Computed values

Q: What does PBEsol + dilute-defect thermodynamics give for Re$_2$Al in I4/mmm (0.2 at% Al above stoichiometry) (remark: the same calculation in r2SCAN missed its lab check on diffusion in compounds)?
A: The effective activation energy for diffusion along c via the Re antisite-vacancy pair at 300 °C (formation + migration) is 11.12 eV.